* Na3AsSe4 [I-43m, No. 217]: r2SCAN+rVV10 electron density-of-states effective mass 0.48 m₀, effective conduction band density of states (300 K) 8.2e+18 cm⁻³, energy difference between the first and second conduction bands 2.75 eV, hole mass 1.2 m₀, hole density-of-states effective mass 2.2 m₀, Nv at room temperature 8.5e+19 cm⁻³
* SrCaPd5As2 [P4/mmm, No. 123]: r²SCAN mean net atomic charge of Sr from Bader analysis 1.45 e, mean net atomic charge of Ca from Bader analysis 1.36 e, mean net atomic charge of Pd from Bader analysis -0.45 e, mean net atomic charge of As from Bader analysis -0.27 e
* H-LaBO3 [P2_1/m, No. 11]: r2SCAN shifted to the HSE06 gap direct absorption edge (α = 1 μm⁻¹) 6.85 eV, computed absorption onset relative to the band gap 0.59 eV, direct absorption edge (α = 10 μm⁻¹) 7.25 eV, coefficient of direct absorption for 589 nm light 0.00 per μm, limiting efficiency of a 0.5-micrometre-thick solar cell based on the direct absorption spectrum 0.0 %
* Ba3YGa2O8 [C2/m, No. 12]: r²SCAN formation energy per atom -2.7 eV atom⁻¹
* RbAgPtCl6 [P312]: r2SCAN+rVV10 shifted to the HSE06 gap ordinary refractive index at 589 nm 1.98, refractive index for 589 nm light polarised parallel to the c-axis 1.88
* Th4CmO10 [I4/mmm, No. 139]: r²SCAN thorium 6d occupation number per atom 1.3, Th 6d-band center vs. VBM (occupied states) -2.80 eV, thorium 5f occupation number per atom 0.6, Th 5f-band center vs. VBM (occupied states) -1.48 eV, Cm 6d orbital occupancy per atom 1.2, centroid of the occupied Cm 6d PDOS (VBM set to zero) -2.81 eV
* Ca2HfZrP4 [P2/m, No. 10]: r²SCAN ε″ (interband, 3 eV) 5.7, ε″ (interband, 5 eV) 10
* MnFe2SnN [P4/mmm, No. 123]: r²SCAN net magnetic moment μ 0.3 μB per atom
* Y5Co2Au [I4/mcm, No. 140]: r²SCAN mean net atomic charge of Y from Bader analysis 1.36 e, mean net atomic charge of Co from Bader analysis -1.98 e, mean net atomic charge of Au from Bader analysis -2.85 e
* MnSn2 [Fddd, No. 70]: r²SCAN manganese 3d occupation number per atom 5.8, centroid of the occupied Mn 3d PDOS (EF = 0) -2.67 eV, tin 5s occupation number per atom 1.6, centroid of the occupied Sn 5s PDOS (EF = 0) -7.10 eV, tin 5p occupation number per atom 2.6, centroid of the occupied Sn 5p PDOS (EF = 0) -3.42 eV
* YScO3 [P6_3cm, No. 185]: r²SCAN K/G 2.12, compressional wave velocity 7.63 km/s, transverse speed of sound 4.10 km/s, average elastic wave velocity vm 4.58 km/s, Debye temperature 575 K, minimum lattice thermal conductivity κ_min 1.6 W/m·K
* LiCrV2O7 [C2, No. 5]: HSE06 computed band gap Eg 3.2 eV
* Li3CrO4 [Pc]: r2SCAN+U shortest Cr–O distance 1.70 angstrom, shortest Li–O distance 1.93 angstrom
* TiCrRhZn [F-43m, No. 216]: r²SCAN mean net atomic charge of Ti from Bader analysis 1.30 e, mean net atomic charge of Cr from Bader analysis 0.35 e, mean net atomic charge of Rh from Bader analysis -1.51 e, mean net atomic charge of Zn from Bader analysis -0.14 e
* Ba6P2Br3Cl [C2/m]: r2SCAN+rVV10 cell volume per atom 35 Å³ per atom
* Sc2Ni2Ga3 [C2/m]: r²SCAN D(EF) 0.72 per eV per atom
* Tl2Sr(TeO3)2 [C2/m, No. 12]: r2SCAN+rVV10 shifted to the HSE06 gap refractive index at 29° from [001] at a wavelength of 589 nm 2.11, refractive index at 589 nm for light polarized along b 2.23, refractive index at 589 nm for light polarized at 50° to a 2.27
* Mg6ZrBi [Amm2, No. 38]: r²SCAN mean Bader atomic volume of magnesium 14.4 Å3, mean Bader atomic volume of zirconium 51.3 Å3, mean Bader atomic volume of bismuth 46.3 Å3
* CsCuF5 [Immm, No. 71]: r²SCAN computed direct band gap 0.80 eV
* Ca2TeSe [P4/mmm, No. 123]: r2SCAN+rVV10 shortest Ca–Se distance 3.07 angstrom, shortest Ca–Te distance 3.07 angstrom
* La2Au3ZnGa4 [P-4m2]: r²SCAN ε1 at 633 nm -1.9, imaginary part of the dielectric function at 633 nm 20
* Sr2Ag4SbAs3 [P-4m2, No. 115]: r²SCAN 450 nm reflectance 37 %, 550 nm reflectance 34 %, 633 nm reflectance 34 %, 650 nm reflectance 35 %
* Fe2AlGe [P4/mmm, No. 123]: r²SCAN iron 3d occupation number per atom 7.0, centroid of the occupied Fe 3d PDOS (EF = 0) -2.11 eV, aluminum 3p occupation number per atom 2.3, centroid of the occupied Al 3p PDOS (EF = 0) -4.60 eV, germanium 4s occupation number per atom 1.3, centroid of the occupied Ge 4s PDOS (EF = 0) -9.89 eV
* CaGe3S4 [Cmcm, No. 63]: r²SCAN mean net atomic charge of Ca from Bader analysis 1.53 e, mean net atomic charge of Ge from Bader analysis 0.88 e, mean net atomic charge of S from Bader analysis -1.04 e